Computed values

| compound | symmetry | case | functional | remark | energy relative to the C2 ordering with 50% unlike pairs [meV atom⁻¹] |
|---|---|---|---|---|---|
| In3PAs2 | C2 | C2 order with 56% unlike pairs | DFT-LDA | - | 0.958 |
| Cu2Ga2S3Se | C2 | ordering with C2 symmetry, 42% of pairs unlike | GGA-PBE | doubtful: it includes the strain energy of another functional's geometry | 3.333 |